DFT results

[LC-ωPBE-D3(BJ)/SMD//B3LYP-D4] the aqueous oxidation of the Si-Ge bond of SiH(GeH3)(SiH3)-GeH3 (a cluster model of SiGe) by H2O2, 3 further explicit waters, etchant at 1 mol/L, an alternative to the lowest path found, one-step oxidation (remark: this method missed its lab check; ωB97M-V's barriers for Ge and SiGe are far above those from measured etch rates): activation free energy at 25 °C (largest rise from the reactants or any earlier minimum) = 174.9 kJ/mol